Simulation summary

With DFT (PBEsol), we obtain for Au1 Cu1 Sn2 (P$\bar{3}$m1, trigonal) (+3.6% uniaxial strain parallel to [0001]) a density of states within about 0.2 eV of the Fermi level of 0.336 states/eV per atom, a mean Fermi velocity of 11.23 10⁵ m/s and an energy relative to the unstrained cell of 9.633 meV/atom.

Calculations on Ir1 Mg3 (P6$_3$/mmc, hexagonal) with DFT (LDA) yield a density of states within about 0.2 eV of the Fermi level of 0.356 states/eV per atom.

With DFT (PBE), we obtain for C1 N1 Nb1 Ti1 (P4/mmm, tetragonal) a density of states within about 0.2 eV of the Fermi level of 0.380 states/eV per atom and a mean Fermi velocity of 7.255 10⁵ m/s.

With DFT (PBE), we obtain for Na2MoCl3Br3 (R3m) a density of states within about 0.2 eV of the Fermi level of 0.604 states/eV per atom, a spin polarisation near the Fermi level of 100 % and a largest spin moment on one atom of 1.682 μB.